the SrRh$_{2}$ (10$\bar{1}$0) surface [P6$_{3}$/mmc] (14.0 Å thick film) was studied in DFT-r2SCAN, where its E$_{vac}$ − E$_{F}$ equals 2.53 eV.

the IrSnSe (010) surface [P2$_{1}$/c] (9.5 Å thick film) was studied in DFT-PBEsol, where its E$_{vac}$ − E$_{F}$ equals 4.53 eV.